| compound | theory | distance to the nearest Mo atom (at the easiest hop's saddle) [Å] | height above the clean surface's outermost atom (at the easiest hop's saddle) [Å] | Bader charge (at the easiest hop's saddle) [e] | magnitude of its Hirshfeld spin moment (at the easiest hop's saddle) [μB] |
|---|---|---|---|---|---|
| a single Hf adatom on Mo(100) | PBEsol | 2.45 | 1.28 | 0.63 | 0.00 |